Calculated properties

formula, symmetry, theory, calculated Eg [eV]
MoBiO4Cl, Pca21, HSE, 3.2